DFT results

orthorhombic distrontium silicate by DFT-r2SCAN → non-SOC r2SCAN band gap 5.33 eV
monoclinic Ca1 K2 O4 Th1 (space group No. 10) by DFT-r2SCAN → non-SOC r2SCAN band gap 4.06 eV